Calculated properties

Calculations on Mn on Al's site in CuAl2 (space group I4/mcm) (rich limits set by the pure elements or spontaneous vacancies, ignoring other compounds) with RPBE on r2SCAN geometries (remark: not checked against measurements) yield a defect formation energy of dissolved Mn, Cu-rich chemical potentials, bulk Mn reference of 0.21 eV and a defect formation energy of dissolved Mn, Al-rich chemical potentials, bulk Mn reference of 0.43 eV.
Calculations on Si vacancy in W5Si3 (space group I4/mcm) with r2SCAN + transition-state theory with r2SCAN vibrations (remark: this method missed its lab check on diffusion in compounds; a lower path may exist) yield a log10 of the basal-plane defect diffusion coefficient in cm²/s at 300 °C of -50.3.
Calculations on the gas-phase reaction TaCl4I → TaCl4 + I with ωB97M(2)//PBE0-D3(BJ) yield a bond-breaking enthalpy at 298 K of 210.4 kJ mol⁻¹.
With HSE06 (partly with r2SCAN force constants) + T-matrix, we obtain for substitutional Ba on the Ga site in GaN (q = -1) (remark: not checked against measurements; the defect's scattering is probably a little low; a weak resonance can come from the cell's size; from a small supercell, whose images affect the defect strongly) a resonance frequency for phonon scattering of 2.3 THz.
With rev-vdW-DF2//r2SCAN+rVV10, we obtain for the reaction Cl(g) → Cl(surface) on Cl/Cu(111) with 13.7 Cl atoms nm⁻² adsorbed on the originally clean surface (0.66 nm² surface cell) (remark: r2SCAN+rVV10 missed its lab check; a rebuilt layer, which a real surface needn't reach) a mean energy change of the reaction on going from zero to this coverage of -2.81 eV.
Calculations on gaseous InCl3(thf) (thf: tetrahydrofuran) with PBE0-D3(BJ) yield a shortest centre–ligand In–Cl bond length of 2.319 Å, a longest center-to-ligand In-Cl distance of 2.335 Å, a central-atom-to-ligand In-O distance of 2.225 Å, a partial charge on the central In from IAO population analysis of 1.00 e and a central-atom In charge from Bader charge analysis of 1.71 e.
With B2GP-PLYP-D3(BJ)//ωB97X-D3(BJ), we obtain for the gas-phase dissociation W(C6H6)(CO)2 → W(CO)2 + C6H6 (remark: not checked against measurements) a bond dissociation energy at 0 K of 3.85 eV.
Calculations on the gas-phase reaction GeF2Cl2 → GeFCl2 + F with ωB97M(2)//PBE0-D3(BJ) yield a bond-breaking enthalpy at 298 K of 509.4 kJ mol⁻¹.
Calculations on an H atom (neighbours Ga at 1.60 Å (which has 3 O); nearest O at 2.71 and 2.79 Å) at an O vacancy holding one H (charge +1; as H on metal; the missing O was bonded to 1 Ga and 2 Zn; nearest metals Ga at 1.7 Å, Zn at 2.2 Å, Zn at 2.3 Å, Ga at 3.2 Å and Ga at 3.4 Å) in amorphous InGaZnO4 with LAK on r2SCAN geometries (remark: such values missed their lab check, which had only other elements; a learned potential made the glass) yield a ²H QCC (C_Q) of 0.071 MHz and an EFG asymmetry parameter η of 0.08.
Calculations on CHNH(ads) → CH(ads) + NH(ads) on δ-Ni2Si(100) with Ni termination, axes b < a < c with optB88-vdW//rev-vdW-DF2 (remark: not checked against measurements) yield an energy of reaction with all species adsorbed separately of 0.42 eV.
Calculations on the reaction Cl* + MoOCl4 → MoOCl5* (bound by one of its O in the place of that Cl) on (-111) facet of monoclinic HfO2 bearing 2.3 terminal and 6.9 bridging chlorine atoms per square nanometer (1.31 nm² supercell) with optB88-vdW//r2SCAN+rVV10 (remark: not checked against measurements; includes the strain of a crowded layer) yield a ΔE, separated reactants → adsorbed products of -0.22 eV.
With r2SCAN-D4//ωB97X-D3(BJ), we obtain for the reactant complex of the gas-phase reaction Hf(CH3O)3Cp + Si(NH2)4 → Hf(CH3O)2(NH2)Cp + Si(NH2)3(OCH3) (singlet; second reactant: a molecular model of an amino group; surface modeled: silicon nitride) (remark: not checked against measurements) a 298 K enthalpy referenced to the isolated reactants of -49.7 kJ mol⁻¹.